First-principles data

We ran r2SCAN on the 197Au Mössbauer spectrum of Nb₂Pd₉Au (P4/mmm) and found that its quadrupole splitting (Au) is 0.45 mm/s, its field gradient Vzz (Au) is 4.24 ×10²¹ V/m² and its field gradient's asymmetry (Au) is 0.00.
We ran r2SCAN on the 193Ir Mössbauer spectrum of Ca2IrGa2 (C2/m) and found that its quadrupole splitting (Ir) is 1.68 mm/s, its field gradient Vzz (Ir) is 10.5 ×10²¹ V/m² and its field gradient's asymmetry (Ir) is 0.49.
We ran r2SCAN on the 197Au Mössbauer spectrum of YAuZn2 (Cmcm) and found that its quadrupole splitting (Au) is -1.62 mm/s, its field gradient Vzz (Au) is -13.5 ×10²¹ V/m² and its field gradient's asymmetry (Au) is 0.91.
We ran r2SCAN on the 193Ir Mössbauer spectrum of Y₂Ir₂Ga (Immm) and found that its quadrupole splitting (Ir) is -6.33 mm/s, its field gradient Vzz (Ir) is -37.3 ×10²¹ V/m² and its field gradient's asymmetry (Ir) is 0.79.
We ran r2SCAN on the 193Ir Mössbauer spectrum of Ru2Ir (C2/m) and found that its quadrupole splitting (Ir) is -0.19 mm/s, its field gradient Vzz (Ir) is -1.22 ×10²¹ V/m² and its field gradient's asymmetry (Ir) is 0.13.
When the 197Au Mössbauer spectrum of La₈Au₂Zn (C2/m) is calculated with r2SCAN, the quadrupole splitting (Au) is 2.28 mm/s, the field gradient Vzz (Au) is 20.9 ×10²¹ V/m² and the field gradient's asymmetry (Au) is 0.41.
When the 197Au Mössbauer spectrum of Pt₅AuSi (P4/mmm) is calculated with r2SCAN, the quadrupole splitting (Au) is 0.41 mm/s, the field gradient Vzz (Au) is 3.88 ×10²¹ V/m² and the field gradient's asymmetry (Au) is 0.00.
When the 193Ir Mössbauer spectrum of Ac₂AgIrO₈ (P1̄) is calculated with r2SCAN, the quadrupole splitting (Ir) is 2.63 mm/s, the field gradient Vzz (Ir) is 16.1 ×10²¹ V/m² and the field gradient's asymmetry (Ir) is 0.59.
When the 197Au Mössbauer spectrum of Y2AuZn3 (Fmmm) is calculated with r2SCAN, the quadrupole splitting (Au) is 4.25 mm/s, the field gradient Vzz (Au) is 40.0 ×10²¹ V/m² and the field gradient's asymmetry (Au) is 0.06.
We ran r2SCAN+rVV10 on the 193Ir Mössbauer spectrum of Sr₃Ir (Cmcm) and found that its quadrupole splitting (Ir) is -0.84 mm/s, its field gradient Vzz (Ir) is -5.17 ×10²¹ V/m² and its field gradient's asymmetry (Ir) is 0.58.
When the 197Au Mössbauer spectrum of Pt₆AuSn (P4/mmm) is calculated with r2SCAN, the quadrupole splitting (Au) is 0.12 mm/s, the field gradient Vzz (Au) is 1.17 ×10²¹ V/m² and the field gradient's asymmetry (Au) is 0.00.
When the 193Ir Mössbauer spectrum of SrIr₄P₃ (P4/mmm) is calculated with r2SCAN, the quadrupole splitting (Ir) is -1.20 mm/s, the field gradient Vzz (Ir) is -7.40 ×10²¹ V/m² and the field gradient's asymmetry (Ir) is 0.56.